Computed values

| Crystal | Symmetry | Case | Method | Remark | Result |
|---|---|---|---|---|---|
| InAg | P6/mmm | neutral indium-on-silver antisite, supercell size: 36 atoms, chemical potential limit: In-rich | DFT-r2SCAN | doubtful | E_f 0.41 eV |
| KNOF2(100) slab | Pnma | t_film = 13.8 Å | DFT-HSE06 | - | electron affinity (EA) 3.15 eV |
| Ga2Cu2ScY | P-3m1 | - | PET-MAD-S 1.6 (machine-learned potential) | - | G_Hill 50.82 GPa; Young's modulus E in the Hill approximation 127.2 GPa; stiffness matrix element C11 181.0 GPa; stiffness matrix element C12 58.17 GPa; stiffness matrix element C13 45.38 GPa; stiffness matrix element C33 123.6 GPa |
| Ag3PdLa4 | P4/mmm | silver-site gold (14-fold site), 1 of 12 replaced | DFT-HSE06 | - | DOS within ~0.4 eV of EF 0.723 states/eV per atom |
| Zn2CdRb2O4(110) slab | C2/m | t_film = 6.5 Å | r²SCAN+D4 | doubtful: the reference from which the result counts may be unsound | γ_surf 0.65 J/m² |
| ZrHf2C3(100) slab | I4/mmm | t_film = 9.8 Å | DFT-HSE06 | doubtful: it includes the strain energy of another functional's geometry | γ_surf 3.76 J/m² |
| Mg2Cd4Se3Te3 | Cm | Sb substituting for Mg (next to 3 Se and 1 Te), 1 in 6 | CAM-B3LYP | - | theoretical energy gap between occupied and unoccupied states 3.284 eV; total spin magnetic moment of the cell 1 Bohr magnetons; maximum local spin moment 0.428 Bohr magnetons |
| Ag2C2N2TeS | Pmn21 | - | DFT-HSE06 | - | theoretical band gap 2.87 eV |
| CoMnTe2 | P-4m2 | two-dimensional structure, 2 layers thick | DFT-HSE06 | doubtful | electron affinity (EA) 4.62 eV |
| lithium oxide (Li2O) | P42/mnm | (001) surface plane, t_film = 10.7 Å | EV93 | - | E_vac − E_VBM 4.51 eV |
| Sn2AgRh2 | - | (100) thin film, ~11 Å thick, indexed on the ordered crystal's axes, outermost Rh replaced by Co | DFT-HSE06 | doubtful | E_vac − EF 4.55 eV |
| AlTl2NaF6(110) slab | Fm-3m | t_film = 11.7 Å | r²SCAN+rVV10 | - | E_vac − E_VBM 7.02 eV |
| RaPdO2 | Cmcm | - | DFT-PBEsol | - | formation energy from the elements -1.58 eV per atom |
| Pb6STe2Se3 | C2/m | - | DFT-HSE06 | - | formation energy from the elements -0.54 eV per atom |
| ZnHg5S6 | P3m1 | mercury-site silver (site 2 of 5), 1 of 20 replaced | DFT-PBEsol | - | ΔE_sub 0.71 eV |
| In8Au3Cu | P422 | - | r²SCAN+SOC | doubtful: it includes the strain energy of another functional's geometry | formation energy from the elements -0.16 eV per atom |
| BiSO3F(001) slab | P21/m | t_film = 12.9 Å | DFT-HSE06 | doubtful: it includes the strain energy of another functional's geometry | γ_surf 0.34 J/m² |
| IrCoGe2 | P4/mmm | (110) surface, 6.2 Å film | DFT-r2SCAN | doubtful | E_vac − EF 4.79 eV |
| gallium nitride (GaN) | - | (110) thin film, about 8 Å thick, with indium in place of the outermost gallium | HSEsol | - | theoretical band gap 0.00 eV |
| InZnAu4Sr(100) slab | I-4m2 | t_film = 10.6 Å | DFT-r2SCAN | doubtful | DOS within ~0.2 eV of EF 0.270 states/eV per atom |
| IrLu5LaTe2 | Amm2 | - | DFT-r2SCAN | - | formation energy from the elements -0.86 eV per atom |
| BaGeN2 | I-42d | - | TASK | - | theoretical band gap 3.73 eV |
| Cd5S2Se2Te | P1 | neutral Cu interstitial, 30-atom cell | DFT-r2SCAN | - | maximum host-atom displacement 0.180 Å |
| Eu2SeS3 | Imm2 | - | DFT-PBEsol | - | mass density 5.699 g cm⁻³; average nearest-neighbor distance 2.569 Å; a-axis lattice constant 4.051 Å; b 12.68 Å; length of lattice vector c 5.435 Å; average Se nearest-neighbor distance 2.232 Å |